Simulation summary

Zn2HgCdSe4 (#8)
functional: HSE06 hybrid DFT
calculated band gap E_g: 1.29 eV